Task: estimate the r2SCAN result for La$_{i}$ in GaAs (in the lowest-energy configuration along its migration path) (remark: this method missed its lab check).
Answer: triply degenerate eigenvalue of the elastic dipole tensor (q = +3, E$_{F}$ = E$_{v}$, > 0 for dilatation of the crystal) 22.2 eV

Q: What does ωB97X-D3(BJ) give for gaseous La(iPrCp)⁺ (doublet, rearranged, cation of: (isopropylcyclopentadienyl)lanthanum)?
A: The zero-point vibrational energy (ZPVE) is 4.609 eV.

Q: What does transition-state theory on r²SCAN+rVV10 give for tris(acetylacetonato)ruthenium adsorbed on a full inhibitor layer of bis(dimethylamino)dimethylsilane (bound by SiMe2(NMe2)2 + H* → SiC4H12N* + C2H7N; 2.1 per nm²), less one molecule per cell, on amorphous SiO$_{2}$ with 4.1 OH/nm² (1.45 nm² surface unit cell, gas-phase pressure of 10 Pa) (remark: not checked against measurements; one patch of a glass that a learned potential made; the reference layer relaxed to a lower form; the slab has a lower form; with estimated vibrations)?
A: The lg θ$_{eq}$ for molecular adsorption at 250 °C, with no reactions considered is -4.6.

Task: estimate the DD-r²SCAN result for the Si$_{Ga}$–Va$_{O}$ pair in monoclinic InGaZnO$_{4}$ [P2/m, no. 10] (ordered-cation cell, O site, neighbours 2 Ga + 2 Zn, d$_{avg}$ = 1.99 Å, M = 1 μB (q = +2), M = 0 μB (q = +1), metastable at q = +2) (remark: one charge is never the lowest (negative U); the pair isn't bound at some charges; from an extrapolated curve; such barriers missed their lab check, and real ones can be far lower).
Answer: classical barrier for electron capture at charge state +2 (configuration-coordinate diagram) 0.06 eV

Q: What does PBEsol on HSE06 geometries give for Ta$_{Hf}$ in monoclinic HfO$_{2}$ (charge -1, spin 1, about C1 symmetry, nucleus: Hf with 7 O at 2.04 to 2.26 Å, 3.39 Å from the atom with the most spin)?
A: The site spin magnetisation (Voronoi-cell integration) is 0.032 electrons.

Task: estimate the r2SCAN result for an O atom (bonded to 1 In, 1 Ga and 1 Zn; 3.39 Å from the defect) at interstitial H (charge +1; as a hydroxyl; nearest metals Ga at 2.4 Å, Zn at 2.6 Å, In at 2.6 Å, Ga at 2.7 Å and Zn at 2.9 Å) in a-In–Ga–Zn–O with cation ratio In:Ga:Zn = 1:3:2 (remark: not checked against measurements; a learned potential made the glass; without the cell's charged background, about 0.2 eV higher per unit of positive charge; with the core hole its sign may differ).
Answer: O 1s XPS binding energy shift (initial-state approximation) referenced to the mean of all O sites in the defect-free film -0.06 eV and initial-state O 1s core-level binding energy shift relative to the same atom in the defect-free structure -0.01 eV

Q: What does B2GP-PLYP-D3(BJ)//ωB97X-D3(BJ) give for the gas-phase dissociation TiCl4 → TiCl3 + Cl (remark: not checked against measurements)?
A: The BDE(0 K) is 4.01 eV.

Q: What does LDA on PBEsol geometries give for randomly placed Al vacancies in cubic RuAl [Pm$\bar{3}$m, no. 221] (defect-to-lattice-site ratio 11.8:100, corresponding to 24% of the aluminum positions) (remark: run without spin, though such a defect may be magnetic)?
A: The Fermi-level DOS per atom is 0.87 states/(eV atom).